DFT results

compound, symmetry, case, functional, remark, ¹³C isotropic hyperfine parameter a_iso [MHz], ¹³C anisotropic hyperfine parameter b (A∥ = a + 2b) [MHz]
4H-SiC, P63mc, "Au on Si's site, 4H polytype, charge +1, spin 1, on the hexagonal site of Si, about Cs symmetry, nucleus: C with 4 Si at 1.88 to 1.89 Å, 2.92 Å from the atom with the most spin", r²SCAN on HSE06 geometries, the ground state is unsure; in a test radical the isotropic part was over 25% off the all-electron value, 6.96, 1.89